Calculated properties

formula, space group, functional, result
ScAlP2, P-4m2, GGA-PBEsol, single-crystal elastic constant C13 63.72 GPa; single-crystal elastic constant C33 114.9 GPa; single-crystal elastic constant C44 4.53 GPa; ν (Hill average) 0.435; polycrystalline longitudinal elastic wave velocity vl 6.028 km s⁻¹; S-wave velocity of the polycrystalline material 2.047 km s⁻¹
AgAuSn2, P-3m1, r²SCAN, single-crystal elastic constant C13 47.41 GPa; single-crystal elastic constant C33 123.7 GPa; single-crystal elastic constant C44 25.72 GPa; polarization-averaged intraband plasma energy 7.129 eV; Drude ħω_p (ab-plane component) 7.609 eV; intraband plasma energy for polarisation parallel to the c axis 6.055 eV